We ran r2SCAN on HSE06 geometries on a tungsten–hydrogen defect pair (W_{Hf}–H_{i}) in HZO (space group No. 7) (polar orthorhombic phase, Hf and Zr in alternate (001) planes, charge -1, spin 1, about C1 symmetry, nucleus: W with 1 H at 1.70 Å and 6 O at 2.05 to 2.20 Å, part of the defect and with the most spin) (remark: transition-metal guests' couplings missed their lab check; the orbital term is left out, and may be large; the isotropic part lacks core polarization; in a test radical the isotropic part was over 25% off the all-electron value) and found that its anisotropic ¹⁸³W hyperfine coupling constant b (A∥ = a + 2b) is 10.6 MHz.